Simulation summary

tetragonal SnTiBa2O6 in P4/mmm
functional: HSE06 hybrid DFT
computed lowest direct band-gap energy E_dir: 3.433 eV